Simulation summary

Within r²SCAN, Ba1 I1 S1 [Immm] is found to have an average electron effective mass of 0.80 m₀.
Within AM05, GaAl2N2P [P21] (remark: doubtful) is found to have an average electron effective mass of 0.46 m₀.
B2 Ga5 In1 N8 [R3m] was studied in LDA, where its average electron effective mass equals 0.27 m₀.
Within rSCAN, In1 Se3 [P1] is found to have an average electron effective mass of 0.30 m₀.
Rb2NaIrCl6 [I4/m] was studied in HSE06 (remark: doubtful), where its average electron effective mass equals 0.70 m₀.
As1 Hg4 P7 [P1] was studied in PBEsol, where its average electron effective mass equals 0.18 m₀.
Within r2SCAN+D3(BJ)-ATM, Ag1 Cd1 Ge1 Na1 Se4 [I-4] is found to have an average electron effective mass of 0.16 m₀.
Within r²SCAN, B1 Ga1 In1 P3 [Cm] (remark: doubtful) is found to have an average electron effective mass of 0.36 m₀.
Mg5 S3 Te2 [Imm2] was studied in r²SCAN, where its average electron effective mass equals 0.25 m₀.
Within mBEEF, Al3 Bi2 Ga1 P2 [C2] (remark: doubtful) is found to have an average electron effective mass of 0.09 m₀.
Within optB86b-vdW, Be5 Cd1 S5 Se1 [P3m1] is found to have an average electron effective mass of 0.72 m₀.
Within r2SCAN+SOC, Be7 Hg1 S5 Se3 [P3m1] is found to have an average electron effective mass of 0.91 m₀.